Simulation summary

compound, symmetry, case, functional, remark, result
Sr2SF2, P-3m1, -, PBE0, -, "electronic permittivity 2.95; lowest optical vibration at Γ 102 cm⁻¹; highest vibration at Γ, with the longitudinal shift 361 cm⁻¹"
hafnium sulfide (HfS3), P2_1/m, temperature: 300, r²SCAN+rVV10, -, lattice thermal conductivity along c at 300 K by the Boltzmann equation in r2SCAN 1.70 W/(m K)
LiNiBeSi, F-43m, -, r²SCAN+rVV10, -, shear modulus 81 GPa; Young's modulus 203 GPa
potassium manganese vanadium oxide (K2MnV2O7), C2/c, -, r²SCAN+rVV10, -, free path beyond which half of the heat is carried at 300 K by the Boltzmann equation in r2SCAN 3.2 nm; share of the heat-carrying phonons' scattering that is by four-phonon collisions at 300 K by the Boltzmann equation in r2SCAN 29.4 %
TlEu6Ag3Te14, P63/mcm, -, r²SCAN+rVV10, -, density 7.19 g/cm³; energy above competing phases 43 meV/atom; cohesive energy 3.57 eV/atom
PtSeS, R3m, -, vdW-DF-cx, -, formation energy -0.36 eV per atom
Ga5O3(BO3)3, R-3c, temperature: 300, "Boltzmann equation in PET-MAD, on a structure that the potential relaxed and DFT didn't", -, "mean lattice thermal conductivity at 300 K by the Boltzmann equation in a learned potential 4.71 W/(m K); lattice thermal conductivity in its best direction at 300 K by the Boltzmann equation in a learned potential 5.00 W/(m K); lattice thermal conductivity in its worst direction at 300 K by the Boltzmann equation in a learned potential 4.14 W/(m K); ratio of the best direction's lattice thermal conductivity to the worst's at 300 K by the Boltzmann equation in a learned potential 1.21; mean lattice thermal conductivity with one isotope of each element at 300 K by the Boltzmann equation in a learned potential 4.74 W/(m K); mean width of the phonons, as a share of their frequency, at 300 K by the Boltzmann equation in a learned potential 2.15 %"
cesium gadolinium silver sulfide (CsGd2AgS4), Cmcm, "U: 5, valence: 3", "r²SCAN+U, with Gd³⁺ and U = 5 eV", -, position of the highest filled 4f level by r2SCAN+U -7.6 eV; position of the lowest empty 4f level by r2SCAN+U 4.2 eV
BN, F-43m, -, "r²SCAN, for one domain at 0 K", -, size of the longitudinal piezoelectric coefficient d along c 0.0 pC/N
Nd2BiO, P4/nmm, (001) surface, r2SCAN, -, work function 2.29 eV
intermetallic Dy3Ga2Sn3, P-62m, -, r2SCAN, 4f moments left out, magnetic moment 0.00 μB per atom
calcium nickel oxide (CaNi2O4), P2/c, -, r2SCAN, -, magnetic moment 0.00 μB per atom